Simulation summary

With DFT-HSE06, we obtain for NpK₂F₈ (space group I4/mmm) a calculated Eg^dir of 3.28 eV.

With DFT-HSE06, we obtain for OsOBr₂ (space group Immm) a calculated Eg^dir of 1.76 eV.

Calculations on NbRb₂I₆ (space group C2/m) with DFT-HSE06 yield a calculated Eg^dir of 1.31 eV.

Calculations on C11H18F3NO3 (space group P21/m) with DFT-HSE06 yield a calculated Eg^dir of 5.54 eV and a calculated band gap with SOC of 5.54 eV.

With GW (G0W0@r²SCAN), we obtain for Sr2ZnSi2O7 (space group P-421m) a calculated Eg^dir of 7.50 eV, a VBM quasiparticle weight Z of 0.80, a quasiparticle weight at the conduction band minimum of 0.86, a calculated band gap with SOC of 7.08 eV and a calculated minimum direct band gap with spin-orbit coupling of 7.49 eV.

Calculations on C9H9F3N2O3S (space group P21) with r²SCAN+rVV10 yield a calculated Eg^dir of 3.62 eV.

Calculations on Pr₅Si₃N₉ (space group Cmce) with DFT-HSE06 (remark: 4f levels left out) yield a calculated Eg^dir of 2.69 eV.

Calculations on C18H18O2S2 (space group P21/c) with DFT-HSE06 yield a calculated Eg^dir of 4.16 eV and a calculated band gap with SOC of 3.97 eV.

With DFT-HSE06, we obtain for Bi₂PmK₃Se₆ (space group C2/m) (remark: 4f levels left out) a calculated Eg^dir of 2.66 eV.

With DFT-HSE06, we obtain for Li4PtTiO6 (space group C2) a calculated Eg^dir of 4.17 eV, a calculated band gap with SOC of 3.91 eV and a calculated minimum direct band gap with spin-orbit coupling of 3.97 eV.

With DFT-HSE06, we obtain for Cd(N2H5)2(SO4)2 (space group P-1) a calculated Eg^dir of 6.74 eV and a calculated band gap with SOC of 6.40 eV.

With DFT-HSE06, we obtain for BaSrCd2O2S2 (space group P3m1) a calculated Eg^dir of 3.04 eV and a calculated band gap with SOC of 3.02 eV.

With DFT-HSE06, we obtain for FeNaCl₅ (space group C2/c) a calculated Eg^dir of 1.09 eV.

With DFT-HSE06, we obtain for Y6IrI10 (space group P-1) a calculated Eg^dir of 0.59 eV and a calculated band gap with SOC of 0.51 eV.

Calculations on AgMoO₆P (space group P2₁/c) with DFT-r2SCAN yield a calculated Eg^dir of 2.18 eV.

With DFT-HSE06, we obtain for K2Li2NpSe4 (space group C2/m) a calculated Eg^dir of 2.33 eV.

With DFT-HSE06, we obtain for Cu₂Se₃O₆ (space group P1̄) a calculated Eg^dir of 0.71 eV.

Calculations on ULaCs₂Se₄ (space group P2/m) with r²SCAN+rVV10 yield a calculated Eg^dir of 0.21 eV.

Calculations on Cu2ZrBr6 (space group R-3) with DFT-HSE06 yield a calculated Eg^dir of 2.77 eV and a calculated band gap with SOC of 2.52 eV.

With r²SCAN+rVV10, we obtain for C₂H₃CuN₄S (space group P2₁/c) a calculated Eg^dir of 2.27 eV.

Calculations on PdSrF₆ (space group R3̄m) with DFT-r2SCAN yield a calculated Eg^dir of 2.56 eV.

Calculations on CdBrF (space group P2₁/m) with DFT-HSE06 yield a calculated Eg^dir of 3.77 eV and a calculated band gap with SOC of 3.72 eV.

Calculations on breyite (monocalcium silicate) with DFT-HSE06 yield a calculated Eg^dir of 6.59 eV and a calculated band gap with SOC of 6.59 eV.

Calculations on IrCoKS₃ (space group P2₁/m) with DFT-HSE06 yield a calculated Eg^dir of 2.16 eV and a calculated band gap with SOC of 2.13 eV.

With DFT-HSE06, we obtain for AlK₃Cs₆Sb₄ (space group P6₃/mmc) a calculated Eg^dir of 1.42 eV, a calculated band gap with SOC of 1.36 eV and a calculated minimum direct band gap with spin-orbit coupling of 1.36 eV.

With r²SCAN+rVV10, we obtain for CH₅N₅O (space group Fdd2) a calculated Eg^dir of 4.10 eV.

With DFT-r2SCAN, we obtain for SrTc2O8 (space group R-3) a calculated Eg^dir of 3.66 eV.

With DFT-r2SCAN, we obtain for GdRuO3 (space group Pnma) a calculated Eg^dir of 0.32 eV.

With DFT-HSE06, we obtain for AgLaBaS₃ (space group Pnma) a calculated Eg^dir of 2.67 eV and a calculated band gap with SOC of 2.67 eV.

With DFT-HSE06, we obtain for PbCrNbO6 (space group P-31c) a calculated Eg^dir of 2.10 eV and a calculated band gap with SOC of 2.01 eV.

Calculations on SnBa₄Te₅ (space group I4/mmm) with DFT-HSE06 yield a calculated Eg^dir of 1.41 eV, a calculated band gap with SOC of 1.26 eV and a calculated minimum direct band gap with spin-orbit coupling of 1.26 eV.

Calculations on NpPbTl₂S₄ (space group P2/m) with DFT-HSE06 yield a calculated Eg^dir of 1.42 eV.